Computed values

initial intermediate in aqueous-phase Si–O bond breaking by HF$_2$⁻ in the Si(OSiH$_3$)F$_2$–OSiH$_3$ cluster model of SiO$_2$, 4 further explicit waters, etchant at 1 mol/L, associative path; at this point: adduct by ωB97M-V/SMD//B3LYP-D4 → Wiberg index of the scissile Si–O bond to the leaving group 0.66, IAO-derived charge of the silicon center 1.99 e, IAO charge on the leaving O -1.00 e
the intermediate in the aqueous cleavage of the Si-O bond of Si(OSiH3)2(OH)-OH (a cluster model of SiO2) by OH⁻, 3 further explicit waters, etchant at 1 mol/L, associative path; at this point: adduct by ωB97M-V/SMD//B3LYP-D4 → Wiberg index of the scissile Si–O bond to the leaving group 0.55, IAO-derived charge of the silicon center 1.85 e, IAO charge on the leaving O -0.90 e
the second transition state in the aqueous cleavage of the Si-O bond of Si(OH)-O at a corner of the cube Si8O12, whose other corners bear H (a cluster model of SiO2) by water (helped by H3PO4), 3 further explicit waters, etchant at 1 mol/L, associative path; at this point: Si-O breaks and H transfer by ωB97M-V/SMD//B3LYP-D4 → Wiberg index of the scissile Si–O bond to the leaving group 0.31, IAO-derived charge of the silicon center 1.89 e, IAO charge on the leaving O -0.93 e
second transition state in the aqueous cleavage of the Si-O bond of Si(CH3)(OH)2-OSi(OH)3 (a cluster model of a low-k organosilicate) by H3PO4 with H3O⁺, 3 further explicit waters, etchant at 1 mol/L, its parts already together, associative path; at this point: H transfer by ωB97M-V/SMD//B3LYP-D4 → Wiberg index of the scissile Si–O bond to the leaving group 0.43, IAO-derived charge of the silicon center 1.78 e, IAO charge on the leaving O -0.92 e
intermediate in the aqueous cleavage of the Si-O bond of Si(CH3)(OH)2-OSiH3 (a cluster model of a low-k organosilicate) by HF, 6 further explicit waters, etchant at 1 mol/L, associative path; at this point: adduct by ωB97M-V/SMD//B3LYP-D4 → Wiberg index of the scissile Si–O bond to the leaving group 0.57, IAO-derived charge of the silicon center 1.80 e, IAO charge on the leaving O -1.04 e, WBI of the newly formed Si–F bond 0.38